AM05 predicts that FeTi [Pm-3m, no. 221] (+3.6% (001) biaxial strain) (remark: doubtful) has a mean density of states in a window of roughly ±0.2 eV centred on EF of 0.372 states/eV per atom.

PBEsol gives ordered GaAs0.75P0.25 [P-43m, no. 215] a volume per atom of 22 A^3/atom.